Computed values

Q: What does DFT-PBE give for ordered GeS0.5Te0.5 (Pm) ((100) in-plane biaxial strain of +0.8%)?
A: The average electron effective mass is 0.27 m₀.

Q: What does DFT-PBE give for ordered Ge0.125Si0.875C (P3m1)?
A: The average electron effective mass is 0.35 m₀.